First-principles data

At the DD-r2SCANH with spin-orbit coupling level, NaCaIrH6 in F-43m shows a calculated energy gap of 5.69 eV.
According to r²SCAN, AgNbO3 (silver niobate) in R3c has an E_f of -2.08 eV atom⁻¹.
According to Boltzmann equation in PET-OMat, on a structure that the potential relaxed and DFT didn't, BaCd2P2 in P-3m1 (temperature: 300) has a coherence (tunnelling) conductivity normalised to total κL at 300 K (BTE, MLIP force constants) of 2 %, a 4ph share of the total scattering rate of heat-carrying phonons at 300 K (phonon BTE with an ML potential) of 21 % and a phonon mean free path at 50% cumulative lattice thermal conductivity at 300 K (BTE, machine-learning potential) of 31.2 nm.
At the r²SCAN level, Pd2CuH2 in I4/mmm shows an E_f of -0.08 eV atom⁻¹.